Calculated properties

Zr2TiNi2Si3 (Cmc21) by r²SCAN+rVV10 → density of states within about 0.4 eV of the Fermi energy 0.542 states/eV per atom
SnSTe (Aem2, no. 39) by OFR2 (remark: doubtful: a label or description may not fit the structure that was computed) → density of states within about 0.4 eV of the Fermi energy 0.299 states/eV per atom